Calculated properties

formula	symmetry	case	functional	remark	result
normal spinel MgAl$_{2}$O$_{4}$	-	gadolinium replacing magnesium	DD-RSH-CAM	a lower state may be missing; the carriers may be the host's own; a further charge may be stable; this method missed its lab check	upper limit of the stable charge-state range 1 e
ZrSi2	Cmcm	Cl trapped at a vacancy of Zr, Cl next to 3 Zr and 7 Si, host Si displaced off the lattice sites	r²SCAN	-	q$_{Bader}$(Cl) -0.74 e; Cl Bader volume 18.8 Å^3
homogeneous gas-phase silylation step Ta(CH$_{3}$O)$_{5}$ + SiH$_{4}$ → Ta(CH$_{3}$O)$_{4}$(SiH$_{3}$) + CH$_{3}$OH	-	-	PBE0-D3(BJ)//ωB97X-D3(BJ)	not checked against measurements	ΔH of reaction at 298 K 112.6 kJ/mol
OH-terminated Si(111) (one OH per top-layer Si)	-	etch step (*Si)3Si(OH) + HF(g) + H2O(g) → (*Si)3SiF + H2O(g) + H2O(g) (HF replacing OH, with H2O as the proton's relay), 1.15 nm² cell	r²SCAN+rVV10	-	newly formed Si–F bond distance in the product state 1.63 Å
3R-like MoGe$_{2}$N$_{4}$ homobilayer with the stacking sequence AbBcBbA BcCaCcB	-	sites lettered from the bottom, anions in capitals	r²SCAN+rVV10	not checked against measurements	valence band maximum at the Γ point with respect to the top-surface vacuum level -5.427 eV; wavefunction weight on layer 1 from the bottom at the valence band edge E$_{v}$ 76 %; wavefunction weight on layer 2 from the bottom at the valence band edge E$_{v}$ 24 %; CBM energy at the K point referenced to the top-surface vacuum level -4.497 eV; wavefunction weight on layer 1 from the bottom at the conduction band edge E$_{c}$ 0.00 %; wavefunction weight on layer 2 from the bottom at the conduction band edge E$_{c}$ 100 %
epitaxial Al$_{0.25}$Ga$_{0.75}$N on GaN(0001) with no misfit strain relaxation	-	Al atom (bonded to 1 H at 1.77 Å and 4 N at 1.92 to 2.00 Å; bonded to the added H; 4.2 Å into the Al0.25Ga0.75N from the interface at the Ga face (0001) of GaN) at interstitial H (charge -1; 4.8 Å into the Al0.25Ga0.75N from the interface at the Ga face (0001) of GaN) in a stack	PBEsol ΔSCF on HSE06 geometries	atoms' shifts narrowly missed their lab check; one small model of the interface; the alloy is an ordered stand-in; the frozen core made Al's shifts 12% off in test molecules	ΔE$_{init}$(Al 2p) relative to the mean binding energy inside defect-free Al$_{0.25}$Ga$_{0.75}$N -0.48 eV; ΔE$_{B}$(Al 2p), final-state component, referred to the average line inside the Al$_{0.25}$Ga$_{0.75}$N in the defect-free structure -0.10 eV
HfS$_{2}$(0001) surface	P-3m1	1T polytype, 17.6 Å slab, relaxed in the 1×1 cell, cut between atomic planes 3.00 Å apart, with S outermost on both sides	r²SCAN+rVV10	may be a surface state	ionization potential (IP) of the highest occupied state 6.70 eV
vacuum-separated Hf$_{0.5}$Zr$_{0.5}$O$_{2}$ (100) slab containing 6 cation planes and constructed from the non-centrosymmetric orthorhombic structure (space group Pca2_1)	-	polar axis c, Hf and Zr in alternate planes, 1×2 cell, bare, doped with 2 Nd for Hf and 1 O vacancy per 51 Å² cell, dopants in the middle layers	LDA on r²SCAN+rVV10 geometries	not checked against measurements; the doped film is only metastable	neodymium dissolution energy (hexagonal Nd$_{2}$O$_{3}$ in, monoclinic HfO$_{2}$ out) 0.555 eV per Nd
gaseous Sb(SiH3)	-	name: (silyl)antimony	binary-encounter-Bethe (BEB) theory on G0W0 levels//ωB97X-D3(BJ)	this method missed its lab check	σ$_{max}$ (total electron-impact ionization) 10.3 Å²
Co	P6$_{3}$/mmc	in uniaxial strain normal to (11-20), lateral lattice held	GGA-PBEsol	past the first instability in PBEsol	true stress at 30% elongation 32.5 GPa; true stress at 33% elongation 32.6 GPa; true stress at 36% elongation 32.9 GPa; true stress at 39% elongation 33.1 GPa; true stress at 42% elongation 33.6 GPa; true stress at 45% elongation 34.2 GPa
a shorted capacitor of wurtzite ZnO (0001) between N-ended MoN(0001) electrodes	-	8 cation planes thick, NiAs-type MoN strained to fit the film, abrupt single-domain model	LDA on r²SCAN+rVV10 geometries	not checked against measurements; an electrode reconstructed; carriers spilled into the film in r2SCAN+rVV10, so barriers and fields reflect a pinned band edge, not the interface	internal electric field along the film normal (positive along the polarization) -2.8 MV/cm
polar orthorhombic HfO$_{2}$	Pca2$_{1}$	nitrogen replacing oxygen, on the O site with 3 Hf neighbours at a mean 2.10 Å, net spin 0 μB at charge +3 and 1 μB at charge +2	HISS	it has rearranged away from the named sites	mass-weighted atomic displacement between the relaxed +3 and +2 charge states 5.35 amu^½ Å; maximum atomic displacement between charge states +3 and +2 0.64 Å